A neutral lanthanum vacancy defect (3-fold site) in La₅Si₂Te (Fmmm) (32-atom simulation cell) was studied in DFT (PBEsol), where its mean outward shift of the defect site's first shell of neighbours equals 0.269 Å and its largest shift of a host atom equals 0.490 Å.